{"formula": "GaAs", "case": "Te at the As position paired with a vacancy on the Ga sublattice, 0 charge state, spin-1, near-C_3v symmetry", "xc": "r2SCAN on HSE06 geometries", "remark": "the ground state is unsure; probably depends on the cell's size", "net unpaired spin on all arsenic atoms combined [electrons]": 1.73, "net unpaired spin on all gallium atoms combined [electrons]": 0.26, "net unpaired spin on all tellurium atoms combined [electrons]": 0.02}